DFT results

r2SCAN with HSE06 band edges gives a Ta2AlC contact on Si (110) (remark: this method failed its lab check) a barrier height ΦBn of 0.23 eV and a barrier height ΦBp of 0.89 eV.
r2SCAN+rVV10 with dielectric-dependent hybrid r2SCAN band edges predicts that P-4m2 InGaP2(100) [zincblende (110)] on P-4m2 AlInAs2(112) [zincblende (110)], fit 3 (remark: not checked against measurements) has a hole barrier from InGaP2 into AlInAs2 of -0.19 eV and an electron barrier from AlInAs2 into InGaP2 of 0.12 eV.
r2SCAN+rVV10 gives trigonal Ta2C (01-11) with a tetragonal SrGa4 (101) overlayer a work of separation of 2.67 J/m2, a shortest distance across the interface of 2.62 Å and a work function difference (SrGa4 minus Ta2C) of -0.28 eV.
r2SCAN+rVV10 with HSE06 band edges gives a tetragonal K2MgH4 (001)/tetragonal SnF4 (001) stack a hole barrier from K2MgH4 into SnF4 of 4.85 eV and an electron barrier from SnF4 into K2MgH4 of 3.91 eV.
r2SCAN+rVV10 predicts that Bi(0001) on TaN(10−10) (tungsten carbide structure) has a work of separation of 0.56 J/m2, a work of adhesion (capped at twice the metal surface energy) of 0.56 J/m2, a contact angle (CA) of 38 degrees and an interfacial separation of 2.88 Å.
dielectric-dependent PBE0 gives the Ge/Si0.6Sc0.4O1.8 interface (remark: a learned potential made the glass; this method failed its lab check) a calculated forbidden gap width of the dielectric of 7.853 eV.
HSE06 with r2SCAN's spin-orbit shift gives the InSe/PtTeS vdW heterojunction a calculated Eg(PtTeS) of 1.230 eV and a calculated Eg(InSe) of 2.388 eV.
HSE06 with spin–orbit coupling predicts that CdS/Zn0.5Cd0.5S on GaAs(001) has an electron barrier from CdS into Zn0.5Cd0.5S of 0.461 eV, a hole barrier from CdS into Zn0.5Cd0.5S of 0.062 eV, a calculated Eg(CdS) of 2.043 eV and a calculated Eg(Zn0.5Cd0.5S) of 2.565 eV.
r²SCAN gives the crystalline Pt3Ta/HfO2 interface, with 4.5 O/nm² at the interface (remark: a learned potential made the glass; this method failed its lab check) an effective work function (EWF) of 5.450 eV.
r2SCAN+rVV10 predicts that tetragonal CdZnTe2 (100) [zincblende (110)] with an orthorhombic Sb2S3 (100) overlayer has a work of separation of 0.21 J/m2, a shortest distance across the interface of 2.78 Å and an interface dipole of -0.22 eV.
r2SCAN+rVV10 with HSE06 band edges gives a monoclinic Bi2In4S9 (101)/rhombohedral RbDyS2 (0001) stack (remark: 4f levels left out) a hole barrier from Bi2In4S9 into RbDyS2 of -0.94 eV and an electron barrier from RbDyS2 into Bi2In4S9 of -1.78 eV.
r²SCAN gives the GaN/Ge0.7Si0.3O2 interface (remark: a learned potential made the glass) a volumetric mass density of the gate dielectric of 3.104 g/cm3 and an optical dielectric constant of the insulator of 2.358.
HSE06 with spin–orbit coupling gives the In0.0625Al0.9375P/AlAs0.4375P0.5625 heterojunction on GaP(110) an electron barrier from In0.0625Al0.9375P into AlAs0.4375P0.5625 of -0.032 eV, a hole barrier from In0.0625Al0.9375P into AlAs0.4375P0.5625 of -0.303 eV, a calculated Eg(In0.0625Al0.9375P) of 2.108 eV and a calculated Eg(AlAs0.4375P0.5625) of 1.773 eV.
r2SCAN+rVV10 with HSE06 band edges gives an orthorhombic Ca2Ge (100)/anti-Ruddlesden–Popper Ca4Bi2O (001) stack a hole barrier from Ca2Ge into Ca4Bi2O of -0.52 eV and an electron barrier from Ca4Bi2O into Ca2Ge of -0.75 eV.
r²SCAN gives RhSi on H-terminated diamond(111) an interface energy per unit area of 0.68 J/m2.
r²SCAN predicts that Cd3Mg on amorphous ZrO2 (remark: a learned potential made the glass) has a vacuum work function of the separated metal slab of 3.616 eV and a work of separation with slabs frozen at the interface geometry of 1.569 J/m2.